Hf₃Sb(110) surface [I4̄] / RPBE / ΔE_ads of undissociated H₂O at the RPBE level -0.60 eV